| formula | space group | system | theory | remark | result | experiment |
|---|---|---|---|---|---|---|
| rhombohedral Li2Pd3SO8 | R-3m, no. 166 | - | PBE | - | cell parameter a 5.979 Å; cell length c 15.45 Å; density 5.137 g/cc; ⟨dNN⟩ 1.837 Å | - |
| Mg3ZnO4 | P4/mmm | - | r2SCAN+D4 | - | volume per atom 9 Å^3/atom | - |
| cubic Ba2BiTaO6 | Fm-3m, no. 225 | -0.8% (001) biaxial strain | PBE | - | volume per atom 16 Å^3/atom | - |
| In5AlP2Sb4 | P3m1 | - | PET-OMAD-S (machine-learned potential) | - | volume per atom 30 Å^3/atom | - |
| monoclinic MoTi2Se6 | C2/m, no. 12 | - | r2SCAN+rVV10 | - | volume per atom 21 Å^3/atom | - |
| monoclinic ScIn3Ga2P6 | Cm, no. 8 | - | PET-OMAD-S+D3(BJ) (machine-learned potential) | - | lowest optical phonon frequency at Γ (imaginary shown as negative) 35.49 cm⁻¹ | - |
| PbMnCO4 | Pnma | - | PBE+U | - | volume per atom 14 Å^3/atom | - |
| tetragonal ordered BaZr0.5Ti0.5O3 | P4/mmm, no. 123 | uniaxial [100] strain of +2.4% | LDA | - | strain energy Es 6.333 meV per atom; axial stress under uniaxial loading (tensile positive) 6.460 GPa | - |
| Cd4Mn2Se3Te3 | Pm | -3.6% biaxial strain in the (001) plane | HSE06 | - | net spin moment 0.8 μB/atom | - |
| orthorhombic ordered Cd0.25Hg0.75S0.25Te0.75 | Pmm2, no. 25 | uniaxial [100] strain of +0.75% | PET-OMAD-S (machine-learned potential) | - | volume per atom 32 Å^3/atom | - |
| orthorhombic FeCoPdNi | Pmmm, no. 47 | - | PBE | - | mean density of states in a window of roughly ±0.2 eV centred on EF 0.684 states/eV per atom; spin polarisation near the Fermi level -59.02 %; maximum spin magnetic moment on a single atom 2.842 μB | - |
| orthorhombic Al3P2As | Pmm2, no. 25 | +2.4% shear deformation between [001] and [100] | GFN1-xTB (tight binding) | - | lowest optical phonon frequency at Γ (imaginary shown as negative) 63.25 cm⁻¹ | - |
| R8 Si | R-3 | - | PBEsol | doubtful | θD^el 625.2 K | Si (diamond type, Fd-3m): Debye temperature 625 K |
| cubic TiCoBi | F-43m, no. 216 | in the ZrCoBi lattice | r2SCANh | - | calculated smallest direct gap 2.050 eV; maximum spin magnetic moment on a single atom 0.000 μB | - |
| L10 VIr | P4/mmm, no. 123 | +1.5% biaxial strain parallel to (001), zero out-of-plane strain | PBEsol | - | ⟨dNN⟩ 2.672 Å; shortest V–neighbor distance in the first coordination shell 2.672 Å; maximum distance from V to its first-shell neighbors 2.762 Å | - |
| monoclinic Cs5RbBr6 | P2/m, no. 10 | uniaxial [100] strain of -0.8% | PBE | - | maximum distance from Br to its first-shell neighbors 4.439 Å; average transverse strain 0.229 % | - |